{"compound": "CuGdO₃", "space_group": "Pnma, orthorhombic", "method": "r²SCAN shifted to the HSE06 gap", "refractive index na at 589 nm": 3.36, "b-axis refractive index at 589 nm": 3.62, "refractive index at 589 nm for light polarized along c": 3.51}
{"compound": "CH₆N₈O₅", "space_group": "P2₁/m, monoclinic", "method": "r²SCAN+rVV10 shifted to the HSE06 gap", "b-axis refractive index at 589 nm": 1.43, "refractive index along c* at a wavelength of 589 nm": 1.81, "refractive index na at 589 nm": 2.08}
{"compound": "CuCs₂F₈", "space_group": "C2/m, monoclinic", "method": "r²SCAN shifted to the HSE06 gap", "refractive index (589 nm, nearly ⊥ bc plane)": 1.64, "b-axis refractive index at 589 nm": 1.77, "refractive index at 589 nm at 3° to the c axis": 1.82}
{"compound": "AuV2O6", "space_group": "C2/c", "method": "r²SCAN+U shifted to the HSE06 gap", "index of refraction for 589 nm light polarized perpendicular to the bc-plane": 0.15, "refractive index at 589 nm for light polarized along c": 2.29, "b-axis refractive index at 589 nm": 2.38}
{"compound": "AlN₂H₆Br₃", "space_group": "C2/m, monoclinic", "method": "r²SCAN+rVV10 shifted to the HSE06 gap", "refractive index at 589 nm at 7° to the c axis": 1.72, "refractive index (589 nm, nearly ⊥ bc plane)": 1.84, "b-axis refractive index at 589 nm": 1.86}
{"compound": "SnBi₂Se₄", "space_group": "Cmcm, orthorhombic", "method": "r²SCAN+rVV10 shifted to the HSE06 gap", "refractive index na at 589 nm": 6.20, "b-axis refractive index at 589 nm": 5.97, "refractive index at 589 nm for light polarized along c": 4.92}
{"compound": "niobium dioxide bromide", "space_group": "Pnma, orthorhombic", "method": "r²SCAN+rVV10 shifted to the HSE06 gap", "refractive index na at 589 nm": 2.38, "b-axis refractive index at 589 nm": 2.46, "refractive index at 589 nm for light polarized along c": 2.44}
{"compound": "Ho₃TbLi₄Te₈", "space_group": "R3̄m, rhombohedral", "method": "r²SCAN+rVV10 shifted to the HSE06 gap", "index of refraction at 589 nm for light polarized perpendicular to the c-axis": 3.25, "refractive index at 589 nm for light polarized along c": 2.98}